DFT results

Hf2GeN (P63/mmc) by TM → atomic volume 14.9 Å³/atom
HfPtCuIn (F-43m) by WC → E_f -0.58 eV per atom
Cd3Zn2Se2Te3 (Imm2), +2% biaxial (010) strain at constant perpendicular cell length by r2SCAN (remark: without LO-TO splitting) → highest-frequency Γ mode without LO–TO splitting 189 cm^-1
Cu5Si (Cmmm) by vdW-DF2 → E_f 0.10 eV per atom
Ba2Te2SeS (P1), (001) in-plane biaxial strain of -2.4% by HSE06 → atomic volume 36.0 Å³/atom
NiWF6 (R-3) by r2SCAN → calculated min. direct gap 0.675 eV
Pb3CdS4 (C2/m) by LDA → reciprocal of the direction-averaged inverse hole effective mass 0.240 m_0, G_VRH 30.11 GPa, polycrystalline Young's modulus (Hill) 78.82 GPa, Poisson's ratio (Voigt–Reuss–Hill average) 0.309, polycrystalline longitudinal sound velocity 3.764 km/s
Sr2NiCuAs2 (P-6m2) by GAM → atomic volume 23.3 Å³/atom
La3YIn4O12 (Pm) by HSE06 → calculated band-gap energy 4.30 eV
BaMgAsBr (P4/nmm) by PBEsol → bulk modulus 34 GPa
Pt2B (I4/mcm), using the Co2B cell parameters by r2SCAN → mean nearest-neighbour distance 2.114 Å, average distance from the Pt site to its 15 nearest neighbors 2.453 Å
CrIr3 (P2/m) by r²SCAN+rVV10 (remark: not the ground state) → atomic volume 13.8 Å³/atom
SnGe (P-3m1), P = 2 GPa by vdW-DF3-opt1 → density of states within about 0.2 eV of the Fermi energy 0.233 states/eV per atom, mean carrier speed at the Fermi energy 4.655 10⁵ m/s
Ta4Pt (Fmmm) by HSE06 (remark: without LO-TO splitting) → highest-frequency Γ mode without LO–TO splitting 175 cm^-1
RbNaMg2P2 (P4mm) by PET-MAD-S 1.6+D3(BJ) (machine-learned potential) (remark: without LO-TO splitting) → highest-frequency Γ mode without LO–TO splitting 356 cm^-1
Na2HgSiS4 (I-42m), -4.5% uniaxial strain along [110] by HISS → calculated band-gap energy 2.87 eV
CsNa2As (Fm-3m) by PBEsol (remark: doubtful) → static dielectric constant 34.2
W8Al3Ga (Immm) by r2SCAN (remark: doubtful: the average over energy may be far from the value at the Fermi level itself, and can even change the other way) → density of states within about 0.4 eV of the Fermi energy 0.602 states/eV per atom
AgTaO3 (R-3c) by PBEsol → bulk modulus 199 GPa
Ru2Ni (I4/mmm) by PBEsol → elastic tensor component C13 217.9 GPa, elastic tensor component C33 390.8 GPa, elastic tensor component C44 188.6 GPa, direction-averaged ω_p 6.711 eV, Drude plasma frequency for light polarized in the basal plane 7.294 eV, c-axis Drude plasma frequency 5.357 eV
LiSnAs (R-3m) by LAK → E_f -0.33 eV per atom
Sr2ZnO3 (Immm) by SevenNet-0 (machine-learned potential) → E_f -2.18 eV per atom
CsZnAs (C2/m) by r²SCAN+D3(BJ) → atomic volume 32.1 Å³/atom
cadmoselite (CdSe), -1.5% biaxial (11-20) strain at constant perpendicular cell length by DD-RSH-CAM → calculated min. direct gap 1.824 eV; vs experiment: unstrained CdSe (P63mc): band gap 1.7 eV (300 K)